Calculated properties

| compound | space group | system | experimental value | method | remark | E<sub>form</sub> [eV] |
|---|---|---|---|---|---|---|
| trigonal Mo1 S1 Se1 | P3m1 | neutral vacant selenium site (site 3 of 4), 36-atom supercell, referenced to the pure elements | - | MACE-MPA-0+D3(BJ) (machine-learned potential) | - | 2.68 |
| TaSnS2 | P63/mmc | neutral Ta vacancy, 32-atom cell, from the pure elements | - | PW91 | doubtful: it includes the strain energy of another functional's geometry | 4.49 |
| trigonal Cd4 S3 Se1 | P3m1 | neutral vacant selenium site, 32-atom supercell, referenced to the pure elements | - | DFT-PBEsol | - | 2.60 |
| hexagonal C2 Si1 W1 | P6<sub>3</sub>mc | neutral silicon-on-carbon antisite (3-fold site), 32-atom supercell, referenced to the pure elements | - | MACE-MPA-0 (machine-learned potential) | - | 2.27 |
| tetragonal Sc<sub>3</sub>InN<sub>4</sub> (scandium indium nitride) | P4/mmm | neutral vacant nitrogen site (next to 6 Sc), 32-atom supercell, referenced to the pure elements | - | PET-OMat-S (machine-learned potential) | - | 3.78 |
| InAuAl2P4 | Pmm2 | neutral P-on-Au antisite, 32-atom cell, from the pure elements | - | PET-OMAD-S (machine-learned potential) | - | -0.91 |
| trigonal Bi1 Ge1 Sb3 Te7 | P3m1 | neutral vacant antimony site (site 2 of 3), 36-atom supercell, referenced to the pure elements | - | MACE-MPA-0 (machine-learned potential) | doubtful: it includes the strain energy of another functional's geometry | 0.75 |
| monoclinic Ge3 Si1 | C2/m | neutral silicon-on-germanium antisite (next to 4 Ge), +1% biaxial (11-20) strain, 32-atom supercell, Si-rich conditions | - | DFT (LDA) | doubtful | 0.10 |
| tetragonal Li<sub>2</sub>GaAlTe<sub>4</sub> (lithium gallium aluminum telluride) | I-4 | neutral vacant aluminum site, 32-atom supercell, referenced to the pure elements | - | PET-OMat-S (machine-learned potential) | - | 2.88 |
| β-Si3N4 | P63/m | neutral Si vacancy, 28-atom cell, Si-rich | - | PET-OMat-S+D3(BJ) (machine-learned potential) | - | 11.63 |
| rhombohedral Bi1 S1 Sc1 Te2 | R3m | neutral vacant bismuth site (site 1 of 2), 30-atom supercell, referenced to the pure elements | - | PET-OMat-S (machine-learned potential) | doubtful: it includes the strain energy of another functional's geometry | 0.73 |
| NiAs-type nickel(II) telluride | - | neutral vacant nickel site, 32-atom host supercell, Ni-rich regime | - | DFT-PBEsol | - | 0.09 |
| tetragonal YCo<sub>2</sub>Ge<sub>2</sub> (yttrium cobalt germanide) | I4/mmm | neutral vacant cobalt site, 25-atom supercell, referenced to the pure elements | - | DFT-PBEsol | - | 0.76 |
| trigonal Hf4 Se3 Te5 | P3m1 | neutral interstitial selenium, 36-atom supercell, referenced to the pure elements | - | PET-OMat-S (machine-learned potential) | doubtful: it includes the strain energy of another functional's geometry | 1.88 |
| alpha-Sn | Fd-3m | neutral Sn vacancy, 32-atom cell, from the pure elements | Sn (I41/amd): vacancy formation energy 11.8 kcal/mol | vdW-DF2 | - | 1.41 |
| monoclinic In<sub>2</sub>AlGaN<sub>4</sub> (indium aluminum gallium nitride) | Pm | neutral interstitial nitrogen, 32-atom supercell, referenced to the pure elements | - | DFT-PBEsol | doubtful: it includes the strain energy of another functional's geometry | 2.89 |
| LaYAl2O6 | R32 | neutral La vacancy, 40-atom cell, from the pure elements | - | RPBE | doubtful: it includes the strain energy of another functional's geometry | 12.22 |
| monoclinic Ge3 Si7 | Cm | neutral interstitial germanium, 30-atom host supercell, Si-rich regime | - | SevenNet-l3i5 (machine-learned potential) | - | 3.04 |
| GaAl4As5 | I-4 | neutral Ga-on-Al antisite, 30-atom cell, from the pure elements | - | PET-MAD-S 1.6+D3(BJ) (machine-learned potential) | - | 0.32 |
| monoclinic Ge1 Mg2 N4 Si1 | Pc | neutral germanium-on-magnesium antisite (site 2 of 2), 32-atom supercell, referenced to the pure elements | - | DFT-r2SCAN | doubtful: it includes the strain energy of another functional's geometry | 4.56 |
| orthorhombic C5 Ge1 Si6 | Pmm2 | neutral germanium-on-carbon antisite (site 3 of 3), 48-atom supercell, referenced to the pure elements | - | DFT-PBEsol | - | 2.98 |
| trigonal PtCuAl<sub>3</sub> intermetallic | P3m1 | neutral aluminum-on-copper antisite, 30-atom supercell, referenced to the pure elements | - | MACE-MPA-0 (machine-learned potential) | - | 1.07 |
| tetragonal HfZr<sub>2</sub>N<sub>3</sub> (hafnium zirconium nitride) | I4/mmm | neutral vacant hafnium site, 30-atom supercell, referenced to the pure elements | - | SevenNet-l3i5 (machine-learned potential) | - | 2.54 |
| SrScIr4 | F-43m | neutral Ir-on-Sc antisite, 24-atom cell, from the pure elements | - | SevenNet-0 (machine-learned potential) | - | 3.52 |